B1 silver chloride, (0 0 1) facet, t_film = 13.6 Å by HSE03 -> ionisation energy 6.12 eV; vs experiment: AgCl (Fm-3m): ionisation energy 6 eV (photoemission threshold)